DFT results

| Crystal | Space group | System | Method | Remark | Result |
|---|---|---|---|---|---|
| Zn4Se5O3 | P-43m | - | r2SCAN meta-GGA | - | electronic DOS in a window of about ±0.4 eV centered on the Fermi energy 0.951 states/eV per atom |
| Zr3W3N4 | C2 | - | DFT-LDA | - | electronic DOS in a window of about ±0.4 eV centered on the Fermi energy 0.465 states/eV per atom |
| Rb4HfTe4 (110) surface | I-42m | d_slab = 5.2 Å | N12 | - | electron affinity χ 1.72 eV |
| In3Te4 | C2/m | - | rev-vdW-DF2 | - | computed band gap Eg 0.00 eV |
| FeTi2Si2 (010) surface | C2/m | d_slab = 5.6 Å | r2SCAN meta-GGA | - | electronic DOS in a window of about ±0.2 eV centered on the Fermi energy 0.684 states/eV per atom; spin polarization ratio near the Fermi energy -6.86 %; max. atomic spin moment ms 2.556 Bohr magnetons |
| Ti3N | P6_322 | neutral Ar interstitial defect (Ar_i), N-rich limit, 24-atom supercell | OFR2 | doubtful: it includes the strain energy of another functional's geometry | E_form 6.18 eV |
| BaLaF5 | P4/mmm | - | B3LYP | - | computed band gap Eg 8.42 eV |
| Y5PtTe4 | I4/mmm | - | DFT (PBEsol) | doubtful | electronic DOS in a window of about ±0.2 eV centered on the Fermi energy 0.580 states/eV per atom |
| BaAlSiF (100) surface | P4/nmm | d_slab = 12.6 Å | r2SCAN meta-GGA | - | VBM depth below vacuum 3.23 eV |
| SrCoRuGe2 | I-4m2 | neutral vacancy on the Co sublattice (VCo), simulation box of 25 atoms | r2SCAN+rVV10 | - | electronic DOS in a window of about ±0.4 eV centered on the Fermi energy 0.524 states/eV per atom |
| NaLaTi2O6 | R3 | - | PBEsol+SOC | - | computed largest energy gap near the Fermi level 2.272 eV; computed E_gap (HOMO-LUMO) 2.272 eV |
| Pb2O3 | P21/c | (001) surface, 3.6 Å film | r2SCAN+rVV10 | - | electron affinity χ 4.45 eV |
| Pb3SnS4 (010) surface | P2_1/m | d_slab = 10.3 Å | SCAN+rVV10 | - | VBM depth below vacuum 4.77 eV |
| LiN3 | R-3m | O substituting for N (1-fold site), 1 in 24 | BEEF-vdW | doubtful: the cell's symmetry or starting geometry may have kept it from a lower structure | substitution energy 0.78 eV |
| PbSnSSe | P2/m | neutral Sn on the S site (SnS), supercell size: 32 atoms, reference: pure elements | HSE06 hybrid DFT | doubtful: it includes the strain energy of another functional's geometry | E_form 2.23 eV |
| ScZr2In3 | Cmmm | - | DFT (PBEsol) | - | Debye temperature (elastic) 305.2 K |